Computed values

Calculations on CHCCHCHC* on Ir(100) with r²SCAN+rVV10//rev-vdW-DF2 (remark: the same calculation in rev-vdW-DF2 missed its lab check) yield an energy of formation from CH4(g) and H2(g) of 4.30 eV. Calculations on CH3N adsorbed on Al/Cu-terminated θ-CuAl2(101) with optB88-vdW//rev-vdW-DF2 (remark: the same calculation in rev-vdW-DF2 missed its lab check) yield a formation energy referenced to gas-phase CH4, NH3 and H2 of 0.10 eV. Calculations on CH3CH2O adsorbed on Ru(0001) precovered with 1.9 (MeCp) per nm² (1.59 nm² cell) with rev-vdW-DF2 (remark: this method missed its lab check on clean surfaces) yield a formation energy referenced to gas-phase CH4, H2O and H2 of 0.81 eV. Calculations on extra O atom at an interstitial site near the amorphous Al2O3/amorphous InGa3Zn2O8 interface (0.2 Å into the amorphous Al2O3 from interface 1, bonded to 1 Ga + 1 O at charge +1, bonded to 2 Ga + 1 Zn at charge -2, Fermi level at the VBM of amorphous InGa3Zn2O8, against O2 molecules) with HISS (remark: one site in one model; its depth differs with its charge; not checked against measurements) yield an E_f (q = -1) of 3.68 eV and an E_f (q = -2) of 6.16 eV.